With BLYP, we obtain for rock salt lanthanum monosulfide (remark: the same as without the splitting, since it is a metal in BLYP) a highest phonon at Γ with LO-TO splitting of 232 cm⁻¹.
Calculations on rock salt strontium selenide (Fm-3m) with PBE0 yield a highest phonon at Γ with LO-TO splitting of 202 cm⁻¹ and a LO phonon at Γ of 202 cm⁻¹. In experiments on it, the zone-centre LO phonon is 201 cm⁻¹.
Calculations on rubidium iron molybdate (P-3m1) with DFT-r2SCAN (remark: with HSE06's ε∞) yield a highest phonon at Γ with LO-TO splitting of 974 cm⁻¹.
With r²SCAN+rVV10, we obtain for platinum diselenide (P-3m1) (remark: the same as without the splitting, since it is a metal in r²SCAN+rVV10) a highest phonon at Γ with LO-TO splitting of 228 cm⁻¹.
Calculations on cubic perovskite barium zirconate with HSE06+D3 yield a highest phonon at Γ with LO-TO splitting of 724 cm⁻¹.
With DFT-r2SCAN, we obtain for zirconium trisulfide (P21/m) a highest phonon at Γ with LO-TO splitting of 541 cm⁻¹.
Calculations on B1 magnesium oxide with DFT-r2SCAN yield a highest phonon at Γ with LO-TO splitting of 723 cm⁻¹ and a LO phonon at Γ of 723 cm⁻¹. In the lab, it shows a zone-centre LO phonon of 21.52 THz.
With vdW-DF2, we obtain for rutile ruthenium(IV) oxide (remark: the same as without the splitting, since it is a metal in vdW-DF2) a highest phonon at Γ with LO-TO splitting of 640 cm⁻¹.
With DFT-PBEsol, we obtain for wurtzite zinc oxide (P63mc) a highest phonon at Γ with LO-TO splitting of 537 cm⁻¹. Measurements on it find a zone-centre LO phonon of 574 cm⁻¹ (wurtzite, A1 (E parallel to c)).
Calculations on B1 lead selenide with DFT-r2SCAN yield a highest phonon at Γ with LO-TO splitting of 145 cm⁻¹ and a LO phonon at Γ of 145 cm⁻¹. As measured, it has a zone-centre LO phonon of 133 cm⁻¹ (NaCl type, 300 K).
With DFT-PBEsol, we obtain for rock salt lithium bromide (Fm-3m) a highest phonon at Γ with LO-TO splitting of 337 cm⁻¹ and a LO phonon at Γ of 337 cm⁻¹. In the lab, it shows a zone-centre LO phonon of 325 cm⁻¹ (NaCl type, infrared reflectivity oscillator fit).
With DFT-HSE06, we obtain for orthorhombic palladium diselenide (Pbca) a highest phonon at Γ with LO-TO splitting of 285 cm⁻¹.
Calculations on trippkeite (copper(II) metaarsenite) with PBEsol, harmonic, on the crystal relaxed again in that yield a highest phonon at Γ with LO-TO splitting of 750 cm⁻¹.
Calculations on rutile magnesium fluoride with B3LYP yield a highest phonon at Γ with LO-TO splitting of 609 cm⁻¹.
With vdW-DF2, we obtain for Ti2AlC MAX phase (remark: the same as without the splitting, since it is a metal in vdW-DF2) a highest phonon at Γ with LO-TO splitting of 588 cm⁻¹.
Calculations on delafossite cuprous ferrite (R-3m) with DFT (LDA) (remark: the same as without the splitting, since it is a metal in LDA) yield a highest phonon at Γ with LO-TO splitting of 705 cm⁻¹.